Calculated properties

gas-phase oxidative addition Ru(cymene) + H2O → RuH(cymene)(OH), cymene: p-cymene / r2SCAN-D4//ωB97X-D3(BJ) (ωB97X-V for some structures) (remark: the same calculation in ωB97M-V missed its lab check on transition metals' reaction enthalpies) / heat of reaction ΔH at 298 K: -197.4 kJ mol⁻¹
the gas-phase ligand exchange WCl6 + SiH3N(CH3)2 → W(N(CH3)2)Cl5 + SiH3Cl / r2SCAN-D4//ωB97X-D3(BJ) (remark: not checked against measurements) / heat of reaction ΔH at 298 K: -73.8 kJ mol⁻¹
gas-phase reaction HfI4 + Si(OH)(OSiH3)3 → Hf(OH)I3 + SiI(OSiH3)3, second reactant: a molecular model of a lone silanol; surface modeled: silica / PBE0-D3(BJ)//ωB97X-D3(BJ) (remark: not checked against measurements) / heat of reaction ΔH at 298 K: 28.6 kJ mol⁻¹
gas-phase reaction Al(dmap)I2 → Al(CH3N(CH2)CH3)I2 + CH3CHO, dmap: 1-dimethylamino-2-propoxide / ωB97M(2)//PBE0-D3(BJ) (remark: not checked against measurements) / ΔH_rxn at 298 K: 269.3 kJ mol⁻¹
gas-phase addition of H2O to MoOCl4 to form Mo(OH)2Cl4 / ωB97M-V//ωB97X-D3(BJ) (remark: not checked against measurements) / heat of reaction ΔH at 298 K: 62.6 kJ mol⁻¹ / ΔG of reaction at 100 °C and 1 bar: 118.0 kJ mol⁻¹ / ΔG of reaction at 200 °C and 1 bar: 133.0 kJ mol⁻¹ / ΔG of reaction at 300 °C and 1 bar: 147.7 kJ mol⁻¹ / ΔG of reaction at 400 °C and 1 bar: 162.2 kJ mol⁻¹
gas-phase reaction CH3CHCHC(CH3)O → CH3CHCHCO + CH3 / r2SCAN-D4//PBE0-D3(BJ) / ΔH_rxn at 298 K: 313.0 kJ mol⁻¹
gas-phase reaction between MoO2Cl2 and SiF2 yielding the insertion product MoO2(SiClF2)Cl / ωB97M-V//ωB97X-D3(BJ) (remark: this method missed its lab check on transition metals' reaction enthalpies; a species has a lower, rearranged form) / heat of reaction ΔH at 298 K: -100.0 kJ mol⁻¹ / ΔG of reaction at 100 °C and 1 bar: -42.1 kJ mol⁻¹ / ΔG of reaction at 200 °C and 1 bar: -25.6 kJ mol⁻¹ / ΔG of reaction at 300 °C and 1 bar: -9.1 kJ mol⁻¹ / ΔG of reaction at 400 °C and 1 bar: 7.3 kJ mol⁻¹
gas-phase reaction Ge(OiPr)2 → Ge(OH)(OiPr) + propene / ωB97M-V//PBE0-D3(BJ) (remark: not checked against measurements) / heat of reaction at 298 K (ΔH, negative if exothermic): 59.7 kJ mol⁻¹ / reaction free energy at 298 K and 1 bar: 7 kJ mol⁻¹ / reaction free energy at 500 K and 1 bar: -31 kJ mol⁻¹ / reaction free energy at 700 K and 1 bar: -68 kJ mol⁻¹
gas-phase reaction BiH2(NiPr2) → BiH + HNiPr2 / CCSD(T)//PBE0-D3(BJ) (remark: not checked against measurements; spin-orbit coupling is treated only roughly) / heat of reaction at 298 K (ΔH, negative if exothermic): -29.9 kJ mol⁻¹
the gas-phase reaction HfI4 → HfI3 + I / ωB97M-V//PBE0-D3(BJ) (remark: not checked against measurements) / ΔH_rxn at 298 K: 336.5 kJ mol⁻¹
gas-phase reaction Ba(dmap)2 + H2O → Ba(OH)(dmap) + Hdmap, dmap: 1-dimethylamino-2-propoxo / ωB97M-V//PBE0-D3(BJ) (remark: not checked against measurements) / heat of reaction at 298 K (ΔH, negative if exothermic): 41.1 kJ mol⁻¹ / reaction free energy at 298 K and 1 bar: 22 kJ mol⁻¹ / reaction free energy at 500 K and 1 bar: 8 kJ mol⁻¹ / reaction free energy at 700 K and 1 bar: -7 kJ mol⁻¹
the gas-phase silylation Pt(acac)2 + Si2H6 → Pt(SiH3)(acac) + SiH3OC(CH3)(CHC(CH3)(O)), acac: acetylacetonate / PBE0-D3(BJ)//ωB97X-D3(BJ) (remark: not checked against measurements; a species has a lower, rearranged form) / heat of reaction ΔH at 298 K: 69.3 kJ mol⁻¹
gas-phase abstraction Rh(acac)(cod) + OH → Rh(cyclo[CH2CH2CHCHCH2CHCHCH])(acac) + H2O, acac: acetylacetonate, cod: 1,5-cyclooctadiene / PW6B95-D3(BJ)//ωB97X-D3(BJ) (remark: the same calculation in ωB97M-V missed its lab check on transition metals' reaction enthalpies) / heat of reaction ΔH at 298 K: -126.1 kJ mol⁻¹
homogeneous gas reaction MoO2I2 + SiCl3 → MoO2I + SiCl3I (abstraction route) / r2SCAN-D4//ωB97X-D3(BJ) (remark: the same calculation in ωB97M-V missed its lab check on transition metals' reaction enthalpies) / heat of reaction ΔH at 298 K: 6.1 kJ mol⁻¹
gas-phase reaction cyclo[C(CH3)CH2CH2CH2CH] → cyclo[C(CH3)CHCH2CH2CH] + H / CCSD(T)//PBE0-D3(BJ) (remark: not checked against measurements) / ΔH_rxn at 298 K: 357.0 kJ mol⁻¹
the gas-phase reaction AlEt3 + H2S → AlEt2(SH) + C2H6 / ωB97M-V//PBE0-D3(BJ) (remark: not checked against measurements) / heat of reaction at 298 K (ΔH, negative if exothermic): -130.9 kJ mol⁻¹ / reaction free energy at 298 K and 1 bar: -130 kJ mol⁻¹ / reaction free energy at 500 K and 1 bar: -130 kJ mol⁻¹ / reaction free energy at 700 K and 1 bar: -131 kJ mol⁻¹